compound & space group & case & method & result \\
\hline
triclinic Sr$_2$CoSbO$_6$ & P$\bar{1}$ & - & r2SCAN+U & theoretical density 6.06 g cm⁻³; E$_{hull}$ (compound itself excluded from the hull) -2 meV/atom \\
orthorhombic CsBaGaTe$_3$ & Cmcm & - & r2SCAN+rVV10 & formation energy per atom -1.22 eV/atom \\
tetragonal TiCoGa$_5$ & P4/mmm & - & BEEF-vdW & theoretical density 6.87 g cm⁻³; DOS at the Fermi level 0.44 per eV per atom \\
SrRhGe & Pnma & (102) surface & r2SCAN meta-GGA & surface energy 0.76 J m-2 \\
+0.5% strained surface of H–Si–CH$_2$–Si–OH dimers & - & - & DFT (PBE) & strain and steric energy 0.13 eV per dimer; ionization energy (IE) 4.31 eV \\
Zn knocked out of GaN at +0.8% strain & - & - & VASP (LDA) & incident-electron energy threshold for knock-on damage 340 keV; energy stored in the Frenkel pair 8.11 eV; energy barrier for return 0.624 eV; relaxation volume ΔV per pair 12.4 Å3 \\
tetragonal BaAg$_2$Al$_2$(103) slab & I4/mmm & - & DFT (PBE) & surface energy 0.66 J m-2 \\
hexagonal CsIrGe(0001) slab & P6$_3$/mmc & - & r2SCAN meta-GGA & workfunction 1.00 eV \\
tetragonal LaNi$_2$ThN$_4$ & I$\bar{4}$2m & - & r2SCAN meta-GGA & theoretical density 8.69 g cm⁻³; E$_{hull}$ (compound itself excluded from the hull) 80 meV/atom; crystal binding energy relative to isolated atoms 5.64 eV/atom; DOS at the Fermi level 0.48 per eV per atom \\
monoclinic Pb$_2$HgO$_2$Cl$_2$ & C2/m & - & DD-r2SCANH with spin-orbit coupling & computed electronic band gap 3.68 eV \\
hexagonal close-packed Lu & - & - & DFT (PBE) & formation energy per atom 0.00 eV/atom \\
tetragonal Hf$_2$Pb & I4/mmm & - & r2SCAN+rVV10 & theoretical density 14.11 g cm⁻³; crystal binding energy relative to isolated atoms 5.64 eV/atom; DOS at the Fermi level 0.37 per eV per atom \\
tetragonal SrY$_4$In$_5$ & P4/mmm & - & DFT (PBE) & net spin moment 0.00 μB per atom \\
orthorhombic La$_5$P$_4$Se(010) slab & Immm & - & r2SCAN+rVV10 & surface energy 0.80 J m-2 \\
cubic YPt$_3$S$_4$ & Pm$\bar{3}$n & - & r2SCAN+rVV10 & formation energy per atom -1.00 eV/atom \\
cubic LiPtAl$_2$(111) slab & Fm$\bar{3}$m & - & r2SCAN+rVV10 & workfunction 3.41 eV \\